First-principles data

formula, space group, functional, remark, result, lab value
Fr2KLuCl6, No. 225, r2SCAN+rVV10, -, highest pure quadrupole resonance frequency of chlorine 3.09 MHz, -
YSbS3, No. 11, r²SCAN, -, non-SOC r2SCAN band gap 1.01 eV, -
Ca2Mg3Zn, P63/mmc, r²SCAN, -, Im ε_inter at ħω = 3 eV 4.7; Im ε_inter at ħω = 5 eV 2.7, -
Y4RuSn, No. 15, r²SCAN, -, tin 5p occupation number per atom 3.3; occupied Sn 5p band centre relative to EF -2.09 eV, -
KMn6(P3O10)(P2O7)2, No. 11, r2SCAN+U, -, net magnetization 0.0 μB/atom, -
ThI2Cl2, No. 12, r2SCAN+rVV10 shifted to the HSE06 gap, -, refractive index n (λ → ∞) 2.01; ion-clamped dielectric constant 4.04; index of refraction at 589 nm 2.09; optical anisotropy Δn in the long-wavelength limit 0.214; birefringence value (Δn) at λ = 589 nm 0.263; Abbe number Vd 18, -
Sr2AgCuSe2F2, No. 115, r2SCAN shifted to the HSE06 gap, -, theoretical excess of the optical onset over the energy gap 0.04 eV; lowest photon energy with direct absorption coefficient α_dir ≥ 10 μm⁻¹ 3.72 eV; direct absorption coefficient at 589 nm 0.00 per μm; ideal solar cell efficiency for a 0.5 μm thick absorber with direct absorption only 16.9 %, -
LaFeSi, No. 129, r²SCAN, "metallic, and in good metals electrons carry most of the heat", ratio of bulk to shear moduli (K/G) 2.04; longitudinal sound velocity 4.17 km s⁻¹; transverse sound velocity 2.27 km s⁻¹; average sound speed v_avg 2.53 km s⁻¹; Debye temperature θD 275 K; minimum lattice thermal conductivity κ_min 0.64 W m⁻¹ K⁻¹, -
KSrInCl6, No. 163, r2SCAN+rVV10 shifted to the HSE06 gap, -, ordinary refractive index at 589 nm 1.68; refractive index n in the crystallographic c direction at λ = 589 nm 1.67, -
Ba2Au6ZnSn, No. 12, r²SCAN, -, DOS(EF) 0.31 per eV per atom, -
Y2Ni2Au, P4/mbm, r²SCAN, "metallic, and in good metals electrons carry most of the heat", ratio of bulk to shear moduli (K/G) 2.81; longitudinal sound velocity 4.08 km s⁻¹; transverse sound velocity 2.00 km s⁻¹; average sound speed v_avg 2.25 km s⁻¹; Debye temperature θD 252 K; minimum lattice thermal conductivity κ_min 0.64 W m⁻¹ K⁻¹, -
Y2W2O9, No. 60, r²SCAN, -, effective mass of electrons along the crystallographic c axis 1.5 mₑ; electron mass parallel to the b-axis 4.2 mₑ; me*[100] 39 mₑ, -
NdSBr, No. 14, r2SCAN+rVV10, -, rigidity modulus 21.6 GPa; Young's modulus E 55.8 GPa; Poisson's coefficient ν 0.29; theoretical density 5.06 g/cm3; incompressibility K 42.9 GPa; universal anisotropy index (5G_V/GR + KV/KR − 6) 1.1, "density 5.1 g/cm³ (monoclinic, X-ray density)"
W2CoRh, No. 123, r²SCAN, -, Im ε_inter at ħω = 0.5 eV 47; Im ε_inter at ħω = 0.75 eV 33; Im ε_inter at ħω = 1 eV 29; Im ε_inter at ħω = 1.25 eV 36; Im ε_inter at ħω = 1.5 eV 37; Im ε_inter at ħω = 2 eV 35, -
C7H13NO8, No. 4, HSE, -, theoretical minimum vertical gap between the valence and conduction bands 6.32 eV; theoretical E_gap with SO coupling 6.15 eV, -
Rb2Cd3SnP4, No. 8, r2SCAN+rVV10, -, DOS(EF) 0.036 per eV per atom, -